Simulation summary

B3 beryllium selenide
functional: PBEsol
lattice parameter a: 5.129 Å
density: 4.331 g cm⁻³
⟨dNN⟩: 2.221 Å
shortest Se–neighbor distance in the first coordination shell: 2.221 Å
maximum first-shell Se–neighbour separation r_max: 2.221 Å
experiment: a = 5.139 Å (sphalerite, 298 K), density 4.315 g/cm³ (sphalerite)